{"compound": "Ag1 Sc4 Zn1", "space_group": "P4/mmm", "system": "(110) face, thickness t = 9.2 Å", "method": "r²SCAN+SOC", "computed band gap [eV]": 0.0}
{"compound": "alpha-Sn", "space_group": "Fd-3m", "system": "aluminum substitutional (Al_Sn), doped with 6.25% aluminum", "method": "HSE06", "density of states within about 0.4 eV of the Fermi level [states/eV per atom]": 0.173}
{"compound": "Ti2PtNi2", "system": "(100) film, about 10 Å thick (on the ordered crystal's own axes)", "method": "r2SCAN", "density of states within about 0.2 eV of the Fermi level [states/eV per atom]": 0.642}
{"compound": "Al1 Cu2 Ga1 Sc4", "space_group": "R-3m", "system": "lead at the aluminum position (Pb_Al), site fraction 1/4", "method": "r²SCAN+SOC", "remark": "doubtful: it includes the strain energy of another functional's geometry", "substitution energy [eV]": 0.0}
{"compound": "Fe1 La2 Li1 O6", "space_group": "R-3", "system": "scandium at the iron position (Sc_Fe), site fraction 1/4", "method": "vdW-DF-cx", "remark": "not the ground state", "net spin moment of the cell [μB]": 7.092, "largest spin moment on one atom [μB]": 2.299}
{"compound": "RuIr2Si2", "space_group": "P-3m1", "system": "(10-11) surface, 11.4 Å film", "method": "PBEsol", "surface energy [J/m²]": 2.3}
{"compound": "I1 O5 Sr2", "space_group": "C2", "system": "(001) face, thickness t = 16.9 Å", "method": "vdW-DF2", "density of states within about 0.2 eV of the Fermi level [states/eV per atom]": 0.467}
{"compound": "Ga1 La2 Pt1", "space_group": "P2₁/m", "system": "(010) face, thickness t = 6.5 Å", "method": "SG4", "density of states within about 0.2 eV of the Fermi level [states/eV per atom]": 1.121}